{"formula": "MnCl2(10-14)", "case": "reaction Mn(hfac)2* → Mn vacancy + Mn(hfac)2(g) at a top Mn atom (originally bonded to 5 Cl), 1.58 nm² cell", "xc": "RPBE//r2SCAN+rVV10", "remark": "not checked against measurements", "energy to desorb the etch product [eV]": -0.65}
{"formula": "CoCl2(10-14)", "case": "reaction Co(THF)* + 2 Cl* → Co vacancy + CoCl2(THF)(g) at a top Co atom (originally bonded to 5 Cl), 1.49 nm² cell", "xc": "r2SCAN+rVV10", "remark": "not checked against measurements", "energy to desorb the etch product [eV]": 2.81}
{"formula": "bare Cu2O(111)", "case": "reaction Cu(HCOO)* + H* (on O) → Cu vacancy holding 1 H + Cu(HCOO)(g) at a top Cu atom (originally bonded to 1 O), 1.24 nm² cell", "xc": "HSE06-D3(BJ)//r2SCAN+rVV10", "remark": "not checked against measurements; its electronic state is in doubt", "energy to desorb the etch product [eV]": 4.72}
{"formula": "(-111) face of β-ZrF4", "case": "reaction Zr(TMEDA)* + 4 F* → Zr vacancy + ZrF4(TMEDA)(g) (TMEDA = tetramethylethylenediamine) at a top Zr atom (originally bonded to 6 F), 1.80 nm² cell", "xc": "rev-vdW-DF2//r2SCAN+rVV10", "remark": "not checked against measurements", "energy to desorb the etch product [eV]": 1.72}
{"formula": "clean wurtzite ZnO(10-10) surface", "case": "reaction ZnCl2(N2H4)2* + 2 H* (on O) → Zn vacancy holding 2 H + ZnCl2(N2H4)2(g) at a top Zn atom (originally bonded to 3 O), 1.34 nm² cell", "xc": "rev-vdW-DF2//r2SCAN+rVV10", "remark": "not checked against measurements; a state may be metastable; the last uptake includes an O atom's return to its site", "energy to desorb the etch product [eV]": 3.24}
{"formula": "chlorinated monoclinic HfO2(-111), with 9.2 Cl per nm²", "case": "reaction Hf(TMEDA)* + 4 Cl* → Hf vacancy + HfCl4(TMEDA)(g) (TMEDA = tetramethylethylenediamine) at a top Hf atom (originally bonded to 4 O and 3 Cl), 1.31 nm² cell", "xc": "RPBE//r2SCAN+rVV10", "remark": "not checked against measurements; includes the strain of a crowded layer; may include a rearrangement of the surface", "energy to desorb the etch product [eV]": -0.14}
{"formula": "fluorinated (010)-oriented beta-phase Ga2O3, fluorine areal density 11.6×10¹⁴ cm⁻²", "case": "reaction GaCl* + 2 F* → Ga vacancy + GaF2Cl(g) at a top Ga atom (originally bonded to 3 F and 2 O), 1.37 nm² cell", "xc": "ωB97M-V//r2SCAN+rVV10", "remark": "not checked against measurements; the surface is metastable, as it has a lower form", "energy to desorb the etch product [eV]": 4.86}
{"formula": "α-AlF3(01-12) with one added AlF3 unit", "case": "reaction Al(NMe3)* + 3 F* → AlF3(NMe3)(g) at the added Al atom (originally bonded to 5 F), 1.92 nm² cell", "xc": "r2SCAN+rVV10", "remark": "not checked against measurements; a state may be metastable", "energy to desorb the etch product [eV]": 2.62}
{"formula": "La2O3(0001) (hexagonal, bare surface)", "case": "reaction La(acac)3* + 3 H* (on O) → La vacancy holding 3 H + La(acac)3(g) at a top La atom (originally bonded to 6 O), 1.20 nm² cell", "xc": "RPBE//r2SCAN+rVV10", "remark": "not checked against measurements; a state may be metastable; crowded by its periodic images", "energy to desorb the etch product [eV]": -1.04}
{"formula": "SnF4(001)", "case": "reaction Sn(NH3)* + 4 F* → Sn vacancy + SnF4(NH3)(g) at a top Sn atom (originally bonded to 6 F), 1.65 nm² cell", "xc": "rev-vdW-DF2//r2SCAN+rVV10", "remark": "not checked against measurements", "energy to desorb the etch product [eV]": 3.68}
{"formula": "ZnF2(110) with a single ZnF2 unit added", "case": "reaction Zn* + 2 F* → ZnF2(g) at the added Zn atom (originally bonded to 5 F), 1.65 nm² cell", "xc": "RPBE//r2SCAN+rVV10", "remark": "not checked against measurements", "energy to desorb the etch product [eV]": 0.72}
{"formula": "HfF4(100) with one added HfF4 unit", "case": "reaction HfCl4* → HfCl4(g) at the added Hf atom (originally bonded to 6 F), 1.52 nm² cell", "xc": "r2SCAN+rVV10", "remark": "not checked against measurements; a state may be metastable", "energy to desorb the etch product [eV]": 1.63}